{"formula": "Cd3Hg2ZnS6", "sg": "P3m1", "case": "neutral Cd vacancy (site 2 of 3), 48-atom cell, from the pure elements", "xc": "PBEsol", "remark": "doubtful", "formation energy E_f [eV]": 3.51}
{"formula": "Ti2LaKO6", "sg": "No. 44", "case": "neutral V_La center, 40-atom supercell, referenced to the pure elements", "xc": "HSE06", "remark": "doubtful: it includes the strain energy of another functional's geometry", "formation energy E_f [eV]": 13.60}
{"formula": "HgAg2Se2", "sg": "No. 12", "case": "neutral Hg_i center, 35-atom supercell, referenced to the pure elements", "xc": "HSE06", "remark": "doubtful: it includes the strain energy of another functional's geometry", "formation energy E_f [eV]": 1.28}
{"formula": "Ru4WTi3", "sg": "No. 166", "case": "neutral Ru_Ti center (site 2 of 2), 32-atom supercell, referenced to the pure elements", "xc": "HSE06", "remark": "doubtful: it includes the strain energy of another functional's geometry", "formation energy E_f [eV]": 1.62}
{"formula": "Sn2GeS2Se4", "sg": "No. 156", "case": "neutral H_i center, 36-atom supercell, referenced to the pure elements", "xc": "optB86b-vdW", "remark": "doubtful: it includes the strain energy of another functional's geometry", "formation energy E_f [eV]": -0.15}
{"formula": "Pt5W", "sg": "No. 65", "case": "neutral V_W center, 36-atom simulation cell, Pt-rich chemical potentials", "xc": "r2SCAN+SOC", "remark": "doubtful: it includes the strain energy of another functional's geometry", "formation energy E_f [eV]": -0.03}
{"formula": "Al10Ba7", "sg": "No. 166", "case": "neutral V_Ba center (13-fold site), 34-atom simulation cell, Ba-rich chemical potentials", "xc": "PET-OMAD-S (machine-learned potential)", "formation energy E_f [eV]": 1.63}
{"formula": "La2Ir4GaSi3", "sg": "P-4m2", "case": "neutral Ir vacancy (site 2 of 3), 30-atom cell, from the pure elements", "xc": "PET-OMat-S (machine-learned potential)", "formation energy E_f [eV]": 2.45}
{"formula": "Nb4Ta4CN3", "sg": "No. 156", "case": "neutral V_N center (site 1 of 3), 48-atom supercell, referenced to the pure elements", "xc": "PET-MAD-S 1.6 (machine-learned potential)", "formation energy E_f [eV]": 2.88}
{"formula": "Al3AgBa", "sg": "No. 107", "case": "neutral V_Ba center, 25-atom supercell, referenced to the pure elements", "xc": "SevenNet-0 (machine-learned potential)", "formation energy E_f [eV]": 2.56}
{"formula": "Y2Sc2In3N7", "sg": "C2/m", "case": "neutral Y vacancy, 42-atom cell, from the pure elements", "xc": "r2SCAN+rVV10", "formation energy E_f [eV]": 9.02}
{"formula": "HfZrGe2O8", "sg": "Pm", "case": "neutral O vacancy (site 6 of 8), 24-atom cell, from the pure elements", "xc": "r2SCAN", "formation energy E_f [eV]": 4.82}
{"formula": "Nb2Ti", "sg": "No. 139", "case": "neutral Nb_Ti center, 27-atom simulation cell, Nb-rich chemical potentials", "xc": "HSE06", "remark": "doubtful: it includes the strain energy of another functional's geometry", "formation energy E_f [eV]": -0.05}
{"formula": "Sc4SbTe4", "sg": "C2/m", "case": "neutral Te vacancy (4-fold site), 27-atom cell, from the pure elements", "xc": "PET-OMAD-S (machine-learned potential)", "formation energy E_f [eV]": 3.21}
{"formula": "Pb8S3SeTe4", "sg": "R-3m", "case": "neutral Li interstitial, 32-atom cell, from the pure elements", "xc": "MACE-MPA-0 (machine-learned potential)", "formation energy E_f [eV]": -0.79}
{"formula": "GaGeSe", "sg": "R-3m", "case": "neutral Ga vacancy, 24-atom cell, from the pure elements", "xc": "r2SCAN+D3(BJ)", "formation energy E_f [eV]": 2.73}
{"formula": "AgCu2", "sg": "Cm", "case": "neutral Ag vacancy (site 1 of 3), 36-atom cell, Cu-rich", "xc": "r2SCAN", "formation energy E_f [eV]": 1.06}
{"formula": "Mo3WS2Te6", "sg": "No. 8", "case": "neutral V_Te center (site 1 of 6), 24-atom supercell, referenced to the pure elements", "xc": "PBEsol", "remark": "doubtful: it includes the strain energy of another functional's geometry", "formation energy E_f [eV]": 2.31}
{"formula": "VPd14Ga", "sg": "P4/mmm", "case": "neutral Pd vacancy (site 1 of 5), 32-atom cell, from the pure elements", "xc": "r2SCAN+D3(BJ)-ATM", "formation energy E_f [eV]": 1.41}
{"formula": "AuIr2Ta2", "sg": "No. 127", "case": "neutral Ir_Ta center, 30-atom supercell, referenced to the pure elements", "xc": "r2SCAN+D3(BJ)-ATM", "formation energy E_f [eV]": 1.21}
{"formula": "GaInSSe", "sg": "No. 160", "case": "neutral V_In center (next to 1 Ga and 3 S), 32-atom supercell, referenced to the pure elements", "xc": "r2SCAN+D3(BJ)-ATM", "remark": "doubtful: it includes the strain energy of another functional's geometry", "formation energy E_f [eV]": 3.75}
{"formula": "Pd3Sc2Mg", "sg": "No. 123", "case": "neutral V_Pd center (next to 6 Pd and 8 Sc), 24-atom supercell, referenced to the pure elements", "xc": "optB86b-vdW", "remark": "doubtful: it includes the strain energy of another functional's geometry", "formation energy E_f [eV]": 2.28}
{"formula": "NiSr2H5", "sg": "No. 107", "case": "neutral V_Sr center, 32-atom supercell, referenced to the pure elements", "xc": "r2SCAN", "remark": "doubtful: a missing or small moment may come from starting with too little spin, or none", "formation energy E_f [eV]": 1.82}
{"formula": "ordered PtSe1.6Te0.4", "sg": "No. 164", "case": "neutral V_Pt center (site 2 of 3), 45-atom supercell, referenced to the pure elements", "xc": "r2SCAN+D3(BJ)", "formation energy E_f [eV]": 2.18}